the study of a defect in HSE06 (with r2SCAN's lattice and size correction) gives N vacancy in MgAlGeN3 in P21 an E_C − E_D (HSE06) of 1.97 eV, a defect acceptor charge transition level (CTL) relative to E_V from the HSE06 hybrid functional of 3.12 eV and a HSE06 depth of the defect's deepest level from the nearer band edge of 1.97 eV.
the study of a defect in HSE06 (with r2SCAN+rVV10's lattice and size correction) gives a H_i center in stannite-type Cu2CdSiTe4 an E_C − E_D (HSE06) of 0.88 eV, a defect acceptor charge transition level (CTL) relative to E_V from the HSE06 hybrid functional of 0.49 eV, a HSE06 depth of the defect's deepest level from the nearer band edge of 0.49 eV and a HSE06 formation energy of H_i⁺ at the VBM (H2 gas reference) of 1.43 eV.
the study of a defect in HSE06 (with r2SCAN+rVV10's lattice and size correction) gives a H_i center in Au3TaTe4 in P-43m an E_C − E_D (HSE06) of 1.51 eV, a defect acceptor charge transition level (CTL) relative to E_V from the HSE06 hybrid functional of 0.26 eV, a HSE06 depth of the defect's deepest level from the nearer band edge of 0.26 eV and a HSE06 formation energy of H_i⁺ at the VBM (H2 gas reference) of 1.69 eV.
the study of a defect in HSE06 (with r2SCAN+rVV10's lattice and size correction) gives Cl vacancy in HgSnSCl2 in Cmcm an E_C − E_D (HSE06) of 0.92 eV, a defect acceptor charge transition level (CTL) relative to E_V from the HSE06 hybrid functional of 1.57 eV and a HSE06-calculated depth of the deepest anion vacancy defect level, measured from the nearer of the VBM and CBM of 0.92 eV.
the study of a defect in HSE06 (in r2SCAN+rVV10's lattice) predicts that a V_I center in Cu2HfI6 in P-3 has an E_C − E_D (HSE06) of 0.40 eV, a defect acceptor charge transition level (CTL) relative to E_V from the HSE06 hybrid functional of 2.10 eV and a HSE06 depth of the defect's deepest level from the nearer band edge of 0.40 eV.
the study of a defect in HSE06 (with r2SCAN+rVV10's lattice and size correction) predicts that Al on Si's site in Mg2SnSiP4 in I-4 has an E_C − E_D (HSE06) of 1.92 eV, a defect acceptor charge transition level (CTL) relative to E_V from the HSE06 hybrid functional of 0.41 eV and a HSE06 depth of the defect's deepest level from the nearer band edge of 0.41 eV.
the study of a defect in HSE06 (with r2SCAN's lattice and size correction) predicts that a H_i center in WZ gallium(III) arsenide has an E_C − E_D (HSE06) of 0.57 eV, a defect acceptor charge transition level (CTL) relative to E_V from the HSE06 hybrid functional of 0.79 eV, a HSE06 depth of the defect's deepest level from the nearer band edge of 0.57 eV and a HSE06 formation energy of H_i⁺ at the VBM (H2 gas reference) of 1.52 eV.
a hydrogen-like model (on r2SCAN+rVV10's band mass) gives an Y_Hg center in HgSnF6 in R-3 (remark: a hydrogen-like estimate) an E_C − E_D (HSE06) of 0.12 eV and a HSE06 depth of the defect's deepest level from the nearer band edge of 0.12 eV.
the study of a defect in HSE06 (with r2SCAN's lattice and size correction) gives an Ag_Ba center in BaSi2S5 in I-42d an E_C − E_D (HSE06) of 3.30 eV, a defect acceptor charge transition level (CTL) relative to E_V from the HSE06 hybrid functional of 0.59 eV and a HSE06 depth of the defect's deepest level from the nearer band edge of 0.59 eV.
the study of a defect in HSE06 (with r2SCAN's lattice and size correction) predicts that a H_i center in BeSi3As2 in Cmc21 has an E_C − E_D (HSE06) of 0.83 eV, a defect acceptor charge transition level (CTL) relative to E_V from the HSE06 hybrid functional of 0.47 eV, a HSE06 depth of the defect's deepest level from the nearer band edge of 0.47 eV and a HSE06 formation energy of H_i⁺ at the VBM (H2 gas reference) of 1.55 eV.
the study of a defect in HSE06 (with r2SCAN+rVV10's lattice and size correction) predicts that a Ge_As center in LiMgAs in F-43m has an E_C − E_D (HSE06) of 1.66 eV, a defect acceptor charge transition level (CTL) relative to E_V from the HSE06 hybrid functional of 0.58 eV and a HSE06 depth of the defect's deepest level from the nearer band edge of 0.58 eV.
the study of a defect in HSE06 (with r2SCAN+rVV10's lattice and size correction) predicts that a V_S center in Sr3Hg9TeS11 in P1 has an E_C − E_D (HSE06) of 1.97 eV, a defect acceptor charge transition level (CTL) relative to E_V from the HSE06 hybrid functional of 1.95 eV and a HSE06-calculated depth of the deepest anion vacancy defect level, measured from the nearer of the VBM and CBM of 0.36 eV.